First-principles data

[LAK on r2SCAN geometries] a-In-Zn-O (cation ratio In:Zn = 1:3), Zn atom (bonded to 4 O; 3.98 Å from the defect) at an O vacancy (charge 0; the missing O was bonded to 1 In and 3 Zn; nearest metals In at 1.7 Å, Zn at 1.8 Å, Zn at 1.9 Å, Zn at 2.3 Å and Zn at 3.4 Å) (remark: such values missed their lab check; a learned potential made the glass): nuclear quadrupole coupling constant C_Q of ⁶⁷Zn = 12.5 MHz
[HSE06 on r2SCAN geometries] amorphous mixed oxide of indium, gallium and zinc in the atomic proportions 1:3:6, Zn atom (bonded to 4 O at 1.89 to 2.09 Å), pristine structure from quench run 3 (remark: such values missed their lab check; a learned potential made the glass): nuclear quadrupole coupling constant C_Q of ⁶⁷Zn = 30.3 MHz
[LAK on r2SCAN geometries] amorphous InGaZnO4 (cooled at 270 K/ps), Zn atom (bonded to 4 O; 3.60 Å from the defect) at interstitial H (charge -1; as a hydroxyl; nearest metals Zn at 2.4 Å, Zn at 2.5 Å, In at 2.7 Å, In at 2.8 Å and Ga at 3.2 Å) (remark: such values missed their lab check; a learned potential made the glass; metals trap two of the electrons, and in HSE06 such forms are almost never as stable as charge +1): nuclear quadrupole coupling constant C_Q of ⁶⁷Zn = -30.1 MHz
[LAK on r2SCAN geometries] amorphous mixed oxide of indium, gallium and zinc in the atomic proportions 2:1:1, Zn atom (bonded to 4 O; 3.34 Å from the defect) at an O vacancy holding two H (charge 0; as two H on metals; the missing O was bonded to 2 In and 2 Zn; nearest metals Zn at 2.0 Å, In at 2.1 Å, In at 2.2 Å, Zn at 2.5 Å and Zn at 3.4 Å) (remark: such values missed their lab check; a learned potential made the glass): nuclear quadrupole coupling constant C_Q of ⁶⁷Zn = -20.7 MHz
[HSE06 on r2SCAN geometries] amorphous mixed oxide of indium, gallium and zinc in the atomic proportions 2:1:2, Zn atom (bonded to 4 O at 1.90 to 2.08 Å) (the higher in coupling of 2 such), pristine structure from quench run 4 (remark: such values missed their lab check; a learned potential made the glass): nuclear quadrupole coupling constant C_Q of ⁶⁷Zn = 18.8 MHz
[DFT-r2SCAN] amorphous mixed oxide of indium, gallium and zinc in the atomic proportions 5:1:3, Zn atom (bonded to 4 O; 2.71 Å from the defect) at an O vacancy holding two H (charge +2; as one H on metal and a hydroxyl; the missing O was bonded to 3 In and 1 Zn; nearest metals In at 2.1 Å, In at 2.1 Å, In at 2.6 Å, Zn at 2.7 Å and In at 3.6 Å) (remark: such values missed their lab check; a learned potential made the glass; includes a lasting rearrangement of the glass): nuclear quadrupole coupling constant C_Q of ⁶⁷Zn = -23.9 MHz, ηQ = 0.84
[LAK on r2SCAN geometries] amorphous In-Zn oxide (In:Zn = 1:2), Zn atom (bonded to 4 O; 3.98 Å from the defect) (the lower in coupling of 2 such) at interstitial H (charge +1; as a hydroxyl; nearest metals Zn at 2.3 Å, In at 2.6 Å, In at 2.8 Å, In at 2.9 Å and Zn at 3.2 Å) (remark: such values missed their lab check; a learned potential made the glass; the sign means little, as η is near 1): nuclear quadrupole coupling constant C_Q of ⁶⁷Zn = 22.1 MHz
[DFT-r2SCAN] amorphous mixed oxide of indium, gallium and zinc in the atomic proportions 1:1:4, Zn atom (bonded to 4 O; to 5 O without the defect; 2.49 Å from the defect) at an O vacancy holding one H (charge +1; as H on metal; the missing O was bonded to 1 Ga and 3 Zn; nearest metals Ga at 1.7 Å, Zn at 1.9 Å, Zn at 2.5 Å, Zn at 2.6 Å and Zn at 3.2 Å) (remark: such values missed their lab check; a learned potential made the glass; includes a lasting rearrangement of the glass): nuclear quadrupole coupling constant C_Q of ⁶⁷Zn = 24.3 MHz, ηQ = 0.33
[DFT-r2SCAN] amorphous Ga-Zn oxide (Ga:Zn = 1:2), Zn atom (bonded to 4 O; 2.81 Å from the defect) at interstitial H (charge +1; as a hydroxyl; nearest metals Zn at 2.5 Å, Zn at 2.7 Å, Zn at 2.8 Å, Ga at 2.8 Å and Ga at 3.1 Å) (remark: such values missed their lab check; a learned potential made the glass; includes a lasting rearrangement of the glass): nuclear quadrupole coupling constant C_Q of ⁶⁷Zn = -26.3 MHz, ηQ = 0.53
[DFT-r2SCAN] amorphous In-Ga-Zn oxide (In:Ga:Zn = 5:1:6), Zn atom (bonded to 4 O; 2.38 Å from the defect) at interstitial H (charge +1; as a hydroxyl; nearest metals Zn at 2.4 Å, Zn at 2.4 Å, In at 2.5 Å, Zn at 2.8 Å and In at 2.9 Å) (remark: such values missed their lab check; a learned potential made the glass): nuclear quadrupole coupling constant C_Q of ⁶⁷Zn = -15.2 MHz, ηQ = 0.68
[DFT-r2SCAN] a-In-Zn-O (cation ratio In:Zn = 1:5), Zn atom (bonded to 3 O; to 4 O without the defect; 1.66 Å from the defect) at an O vacancy (charge 0; the missing O was bonded to 4 Zn; nearest metals Zn at 1.4 Å, Zn at 1.7 Å, Zn at 2.1 Å, Zn at 2.5 Å and Zn at 3.6 Å) (remark: such values missed their lab check; a learned potential made the glass): nuclear quadrupole coupling constant C_Q of ⁶⁷Zn = -15.9 MHz, ηQ = 0.79
[LAK on r2SCAN geometries] amorphous mixed oxide of indium, gallium and zinc in the atomic proportions 1:4:1, Zn atom (bonded to 5 O; to 4 O without the defect; 3.94 Å from the defect) at an O vacancy holding two H (charge +2; as one H on metal and a hydroxyl; the missing O was bonded to 1 In and 2 Ga; nearest metals Ga at 1.6 Å, Ga at 2.0 Å, In at 2.6 Å, Ga at 3.2 Å and Ga at 3.3 Å) (remark: such values missed their lab check; a learned potential made the glass): nuclear quadrupole coupling constant C_Q of ⁶⁷Zn = -22.0 MHz
[LAK on r2SCAN geometries] amorphous In-Ga-Zn oxide (In:Ga:Zn = 4:1:1), Zn atom (bonded to 4 O; to 5 O without the defect; 2.59 Å from the defect) at an O vacancy (charge +2; the missing O was bonded to 3 In and 1 Zn; nearest metals In at 2.4 Å, In at 2.6 Å, Zn at 2.6 Å, In at 2.7 Å and In at 3.3 Å) (remark: such values missed their lab check; a learned potential made the glass): nuclear quadrupole coupling constant C_Q of ⁶⁷Zn = 39.2 MHz
[HSE06 on r2SCAN geometries] amorphous In-Ga-Zn oxide (In:Ga:Zn = 1:1:2), Zn atom (neighbours O at 1.97, 1.97 and 1.99 Å; H at 1.65 Å; nearest metal Zn at 2.78 Å; 1.65 Å from the defect) at an O vacancy holding one H (charge -1; as H on metal; the missing O was bonded to 1 In, 1 Ga and 2 Zn; nearest metals Zn at 1.9 Å, Zn at 1.9 Å, In at 2.5 Å, Ga at 2.9 Å and In at 3.4 Å) (remark: such values missed their lab check; a learned potential made the glass; it may ionize in a larger cell; metals trap two of the electrons, and in HSE06 such forms are almost never as stable as charge +1; includes a lasting rearrangement of the glass): nuclear quadrupole coupling constant C_Q of ⁶⁷Zn = 25.0 MHz, ηQ = 0.03
[DFT-r2SCAN] amorphous mixed oxide of indium, gallium and zinc in the atomic proportions 4:2:3, Zn atom (bonded to 3 O and 1 H; to 4 O without the defect; 1.71 Å from the defect) at an O vacancy holding one H (charge +1; as H on metal; the missing O was bonded to 1 In, 1 Ga and 2 Zn; nearest metals Zn at 1.8 Å, Zn at 2.1 Å, In at 2.5 Å, Ga at 2.9 Å and Zn at 3.4 Å) (remark: such values missed their lab check; a learned potential made the glass): nuclear quadrupole coupling constant C_Q of ⁶⁷Zn = 28.3 MHz, ηQ = 0.27
[DFT-r2SCAN] a-Ga-Zn-O (cation ratio Ga:Zn = 2:1), Zn atom (bonded to 3 O and 1 H; to 3 O without the defect; 1.69 Å from the defect) at interstitial H (charge -1; as H on metal; nearest metals Zn at 1.6 Å, Zn at 1.7 Å, Zn at 2.4 Å, Zn at 2.8 Å and Ga at 3.5 Å) (remark: such values missed their lab check; a learned potential made the glass; usually not the lowest form at this charge; includes a lasting rearrangement of the glass): nuclear quadrupole coupling constant C_Q of ⁶⁷Zn = 19.2 MHz, ηQ = 0.84
[LAK on r2SCAN geometries] a-Ga-Zn-O (cation ratio Ga:Zn = 1:1), Zn atom (with a share of the trapped electrons; neighbours O at 1.99, 2.02 and 2.29 Å; nearest metal Ga at 2.51 Å; 1.57 Å from the defect) at an O vacancy (charge 0; the missing O was bonded to 2 Ga and 1 Zn; nearest metals Zn at 1.6 Å, Ga at 1.6 Å, Ga at 2.7 Å, Zn at 3.7 Å and Ga at 3.7 Å) (remark: such values missed their lab check; a learned potential made the glass): nuclear quadrupole coupling constant C_Q of ⁶⁷Zn = 20.5 MHz, ηQ = 0.63
[r2SCAN with semicore states] amorphous mixed oxide of indium, gallium and zinc in the atomic proportions 3:1:2, Zn atom (bonded to 4 O at 1.87 to 2.04 Å), pristine structure from quench run 5 (remark: such values missed their lab check; a learned potential made the glass): nuclear quadrupole coupling constant C_Q of ⁶⁷Zn = 24.6 MHz
[DFT-r2SCAN] amorphous Ga-Zn oxide (Ga:Zn = 1:5), Zn atom (bonded to 4 O at 1.91 to 2.02 Å) (the 2nd highest in coupling of 3 such), defect-free, quenched sample 1 (remark: such values missed their lab check; a learned potential made the glass): nuclear quadrupole coupling constant C_Q of ⁶⁷Zn = 23.7 MHz, ηQ = 0.49
[r2SCAN with semicore states] amorphous mixed oxide of indium, gallium and zinc in the atomic proportions 1:3:2, Zn atom (bonded to 4 O at 1.90 to 2.07 Å), pristine structure from quench run 2 (remark: such values missed their lab check; a learned potential made the glass): nuclear quadrupole coupling constant C_Q of ⁶⁷Zn = -22.7 MHz
[HSE06 on r2SCAN geometries] amorphous mixed oxide of indium, gallium and zinc in the atomic proportions 2:1:3, Zn atom (bonded to 4 O; to 5 O without the defect; 2.26 Å from the defect) at an O vacancy holding two H (charge +2; as one H on metal and a hydroxyl; the missing O was bonded to 1 In and 2 Zn; nearest metals Zn at 1.9 Å, In at 2.2 Å, Zn at 2.4 Å, In at 3.1 Å and Zn at 3.6 Å) (remark: such values missed their lab check; a learned potential made the glass): nuclear quadrupole coupling constant C_Q of ⁶⁷Zn = 45.9 MHz